First-principles data

crystal & case & theory & remark & result \\
\hline
Ge-Ge bond oxidation by aqueous peracetic acid (Ge cluster model GeH(GeH$_{3}$)(OH)-GeH$_{3}$) & 3 further explicit waters, etchant at 1 mol/L, multistep oxidation & PBE0-D3(BJ)/SMD//B3LYP-D4 & this method missed its lab check & Gibbs energy of the reactant complex relative to the separated reactants (25 °C) 11.7 kJ/mol; Gibbs energy of the first transition state relative to the separated reactants (Ge-O forms and 2 H transfers, 25 °C) 75.1 kJ/mol; Gibbs energy of the first intermediate relative to the separated reactants (adduct, 25 °C) 75.8 kJ/mol; Gibbs energy of the second intermediate relative to the separated reactants (adduct, 25 °C) 26.1 kJ/mol; Gibbs energy of the third transition state relative to the separated reactants (Ge-O forms, Ge-Ge breaks and O-O breaks, 25 °C) 93.6 kJ/mol; Gibbs energy of the product complex relative to the separated reactants (25 °C) -345.1 kJ/mol \\
flat, uncovered (100) face of CuAl in the C2/m structure, ending in a layer of Cu atoms & cut with its top layer 0.14 Å above the next (Al) layer, primitive surface cell, cell with β = 125° & LAK + Boltzmann transport & the same calculation in r2SCAN missed its lab check on pure metals & diffuseness 1 - p of electron scattering (share of drift momentum lost, 0 if specular) 0.253; added resistivity times thickness per surface of a thick film (averaged over current directions) 5.19 μΩ cm nm; added resistivity times thickness per surface of a thick film (current along [010]) 3.55 μΩ cm nm; added resistivity times thickness per surface of a thick film (current along [001]) 6.80 μΩ cm nm; diffuseness 1 - p of electron scattering (share of drift momentum lost, 0 if specular) (before relaxation) 0.291; added resistivity times thickness per surface of a thick film (if it were fully diffuse) 20.48 μΩ cm nm \\